DFT results

normal Hf-O bond at the orthorhombic Hf0.5Zr0.5O2(100)/amorphous SiO2 interface, 0.2 Å into the orthorhombic Hf0.5Zr0.5O2 from interface 1, total charge 0, reaction: among the atoms of Hf-O + HF, a step that breaks Zr-O, Hf-O, Hf-O, Hf-O, Si-O and F-H and forms Zr-O, Hf-O, Hf-O, Si-F and O-H; r2SCAN (remark: one path at one site in one model; an end point may not be fully relaxed; the path dips below its end; not checked against measurements); energy of the final state relative to the neutral site alone and HF in the gas: -0.53 eV